Calculated properties

Within r²SCAN+rVV10, the reaction Ga(CH3)3(g) → Ga(CH3)2* + CH3* (dissociative adsorption) at neighbouring atoms of two dimers in one row (bare Si and bare Si) on otherwise H-covered Si(001)-2×1 (2.36 nm² cell) (remark: not checked against measurements) is found to have a precursor-state adsorption energy before reaction (negative = bound) of -0.73 eV and an energy of reaction, from isolated reactants to product of -3.00 eV.
A Zn atom (bonded to 4 O at 1.92 to 2.01 Å) in amorphous GaZnO_x (Ga/Zn = 1/1) (non-defective cell, melt-quench realization 7) was studied in r²SCAN with semicore states (remark: such values missed their lab check; a learned potential made the glass), where its ⁶⁷Zn quadrupole coupling C_Q (eQV_zz/h) equals 17.1 MHz.
An F atom (bonded to Mo, and to 2 Hf of the surface) of intact adsorbed MoF6 on bare monoclinic HfO2(001) (coverage 0.95 per nm²) was studied in r²SCAN ΔSCF on r²SCAN+rVV10 geometries (remark: its lab check passed, but had no case like this; the surface is metastable, as it has a lower form; partly dissociated, with a bond stretched by over 18%; at best metastable, as a reacted form is lower; a bond of the surface opens), where its F 1s BE (vs. E_vac of the adsorbate-free surface, one-point calibration to experiment) equals 691.03 eV.
Within DFT (r2SCAN), an In atom (neighbours O at 2.05, 2.18, 2.19, 2.24 and 2.56 Å; H at 1.79 Å; nearest metal Zn at 3.02 Å; 1.79 Å from the defect) at an O vacancy holding two H (charge 0; as two H on metals; the missing O was bonded to 4 In; nearest metals In at 1.9 Å, In at 2.1 Å, In at 2.4 Å, In at 2.6 Å and In at 3.4 Å) in amorphous In-Zn oxide (In:Zn = 2:1) (remark: not checked against measurements; a learned potential made the glass; with the core hole its sign may differ) is found to have an In 1s binding energy shift without final-state effects, relative to the In average in the defect-free film of 0.11 eV and an initial-state indium 1s core-electron binding energy minus that of the same atom without the defect of 0.06 eV.
A neutral N atom on As's site in bare c(4×4)β-reconstructed GaAs(001) surface (in-plane supercell area 1.28 nm²) was studied in HSE06-D3(BJ)//r²SCAN+rVV10 (remark: r2SCAN+rVV10 missed its lab check), where its ΔE_seg from layer 8 to the top layer (negative values favour segregation) equals 0.89 eV, its segregation energy from the eighth atomic layer to the second atomic layer (a fourfold site next to two anions) (negative if favourable) equals 0.41 eV, its segregation energy from the eighth atomic layer to the second atomic layer (a threefold site next to one anion) (negative if favourable) equals -0.22 eV, its E_seg, L8 → L4 (negative if favorable) equals -0.72 eV and its E_seg, L8 → L6 (negative if favorable) equals 0.03 eV.
Within rev-vdW-DF2, the band of the antisymmetric C-H stretch of CH3 bonded to N (the lower in wavenumber of 2 such; 2 modes per cell) at the reacting site after the step Hf(NMe2)4 → Hf(NMe2)3* + NMe2* on p(2×2) buckled-dimer reconstruction of clean Ge(100) (1.3 nm² per periodic cell) (remark: the product may have lower forms) is found to have a d_avg of the bonds involved in the stretching mode of 1.109 Å.
A hydrogen interstitial adjacent to a phosphorus dopant on a silicon site (H_i–P_Si) in hafnon (HfSiO4) (in the q = 0 charge state) was studied in DFT (r2SCAN), where its net atomic charge from Bader analysis for one Hf atom 3.1 Å from the center of the defect equals 2.73 e, its net atomic charge from Bader analysis for one Hf atom 3.5 Å from the center of the defect equals 2.73 e, its mean Bader charge per atom for 2 O atoms lying 3.7 Å from the defect center equals -1.48 e, its net atomic charge from Bader analysis for one O atom 3.8 Å from the center of the defect equals -1.48 e, its net atomic charge from Bader analysis for one O atom 4.0 Å from the center of the defect equals -1.48 e and its net atomic charge from Bader analysis for one Hf atom 4.5 Å from the center of the defect equals 2.74 e.
Within HSE06 (partly with r²SCAN force constants) + T-matrix, a potassium dopant on a carbon site (K_C) in 4H-SiC (4H polytype, hexagonal carbon site, q = +1, 2 unpaired spins) (remark: not checked against measurements; the defect's scattering is probably a little low; a charged defect's resonance can depend on the cell's size; leaves out scattering by the defect's spin or reorientation; from a small supercell, whose images affect the defect strongly) is found to have a ν_res, lowest resonant scattering frequency of phonons, sharp or broad, from phase shifts of 3.9 THz.
The solute Ga on the (110) surface of Mo (Im-3m) (unreconstructed, with the step along [1-11], on the vicinal (5 4 -1) surface with terraces 11.5 Å wide, one Ga per 8.1 Å of step, relative to Ga in place of a top-layer Mo atom in the terrace's middle) was studied in DFT (PBEsol) (remark: not checked against measurements), where its site energy of the solute embedded in the step edge in place of one molybdenum atom equals -0.21 eV, its site energy E_site of an impurity substituting for an outermost-layer Mo atom at the bottom of the step equals 0.84 eV, its site energy as a step-attached adatom (extra Mo atom referenced to the bulk) equals 0.02 eV and its relative energy of the adatom-on-terrace configuration (additional Mo atom taken at the bulk energy per atom) equals 0.81 eV.
A missing oxygen atom adjacent to an aluminum dopant on a zirconium site (v_O–Al_Zr) in m-ZrO2 (charge 0, spin 1/2, on the O site with 3 Zr at a mean 2.09 Å, about C1 symmetry, nucleus: Zr with 6 O at 2.04 to 2.29 Å, 3.45 Å from the atom with the most spin) was studied in hybrid DFT (HSE06), where its Voronoi spin population of the atom equals 0.254 electrons, its site-projected net spin of s character (PAW sphere) equals 0.021 electrons, its site-projected net spin of p character (PAW sphere) equals 0.005 electrons, its d-orbital spin population in the atom's PAW sphere equals 0.106 electrons and its f-projected spin magnetization within the atom's PAW sphere equals 0.001 electrons.
Within DFT (r2SCAN), a Ga atom (bonded to 4 O; 3.79 Å from the defect) at an O vacancy (charge 0; the missing O was bonded to 3 In and 1 Ga; nearest metals Ga at 1.6 Å, In at 1.8 Å, In at 2.6 Å, In at 2.7 Å and Ga at 3.2 Å) in amorphous InGaZnO_x (In/Ga/Zn molar ratio 1/4/1) (remark: not checked against measurements; a learned potential made the glass; with the core hole its sign may differ) is found to have a Ga 1s binding energy shift without final-state effects, relative to the Ga average in the defect-free film of 0.45 eV and an initial-state gallium 1s core-electron binding energy minus that of the same atom without the defect of -0.04 eV.
The reaction Hf* + 4 F* + 2 HNMe2(g) → Hf vacancy + HfF2(NMe2)2(g) + 2 HF(g) at a top Hf atom (originally bonded to 6 F) on amorphous form of HfOF2 (1.39 nm² slab cell) was studied in ωB97M-V//r²SCAN+rVV10 (remark: r2SCAN+rVV10 missed its lab check on which materials etch; one site of one small amorphous model), where its overall reaction energy per removed atom equals 5.31 eV.